First-principles data

gaseous Fe(CO)(NO), name: carbonyl(nitrosyl)iron by r²SCAN-D4//ωB97X-D3(BJ) (remark: not checked against measurements; a ground state's spin is unsure) → adiabatic ionization potential 7.57 eV
gaseous SiMe3(NEt2), name: (diethylamino)trimethylsilane by CCSD(T)//ωB97X-D3(BJ) (remark: not checked against measurements) → adiabatic ionization potential 7.47 eV
gaseous Zn(NiPr2), name: (diisopropylamido)zinc by PBE0-D3(BJ)//ωB97X-D3(BJ) (remark: not checked against measurements; a ground state's spin is unsure; the ion is at best metastable) → adiabatic ionization potential 6.81 eV
gaseous Ti(NHMe)(OMe)2, name: dimethoxo(methylamido)titanium by ωB97M-V//ωB97X-D3(BJ) (remark: not checked against measurements) → adiabatic ionization potential 6.44 eV
gaseous AlH2(CF3), name: dihydrido(trifluoromethyl)aluminium by ωB97M-V//ωB97X-D3(BJ) (remark: not checked against measurements) → AIE (cation rearranges) 9.72 eV, vertical electron affinity (VEA) 0.51 eV, adiabatic electron affinity 0.92 eV, E(neutral) − E(anion) at the anion's equilibrium geometry 1.71 eV
gaseous WCl5(NHMe), name: pentachloro(methylamido)tungsten by PBE0-D3(BJ)//ωB97X-D3(BJ) (remark: not checked against measurements; the ion is at best metastable) → adiabatic ionization potential 8.80 eV
gaseous BH2(NHMe), name: (methylamino)borane by B2GP-PLYP-D3(BJ)//ωB97X-D3(BJ) (remark: not checked against measurements) → adiabatic ionization potential 9.73 eV
gaseous BCl2(NHtBu), name: (tert-butylamino)dichloroborane by PBE0-D3(BJ)//ωB97X-D3(BJ) (remark: not checked against measurements) → adiabatic ionization potential 9.14 eV